DFT results

RhPt5Pd4 in P4/mmm, (110) surface, 5.8 Å film by DFT (PBEsol) -> γ_surf 2.19 J/m²
Ba₂SrHf₂O₇ in I4/mmm, neutral Hf monovacancy, 24-atom cell, μi = μi(pure element) by DFT (r2SCAN) -> formation energy E_f 17.28 eV
C54 TiSi₂ in Fddd, Mo-on-Si substitution, 1/24 substitution by DFT (r2SCAN) -> substitution energy 1.64 eV
GaAl5P6 in P-4m2, Ge substituting for Al (site 3 of 3), 1 in 20 by hybrid DFT (HSE06) (remark: doubtful: it includes the strain energy of another functional's geometry) -> substitution energy 2.36 eV
Ti3InN in Pm-3m, Y substituting for In, 1 in 8 by hybrid DFT (HSE06) -> calculated highest occupied to lowest unoccupied eigenvalue gap 0.000 eV
Hf₂TiNbSi₈ in Pm, Sc-on-Hf substitution (site 1 of 2), 1/4 substitution by DFT (r2SCAN) -> near-Fermi-level density of states (DOS, window half-width ≈ 0.4 eV) 0.298 states/eV per atom
BiAsSe in Pnma, Sn-on-As substitution, 1/8 substitution by hybrid DFT (HSE06) -> near-Fermi-level density of states (DOS, window half-width ≈ 0.4 eV) 0.144 states/eV per atom
Ba₆PdAg₅ in C2/m, neutral interstitial Pd, 36-atom cell, μi = μi(pure element) by DFT (PBEsol) -> formation energy E_f -0.15 eV